According to HSE03, a (100) film of Li2VAlO4 (about 10 Å thick (on the ordered crystal's own axes), with Co for the outermost V) has a calculated band-gap energy of 0.4 eV.

At the r²SCAN+rVV10 level, a 2D form of TiSSe in R3m (layer count 2) shows a calculated band-gap energy of 0.7 eV.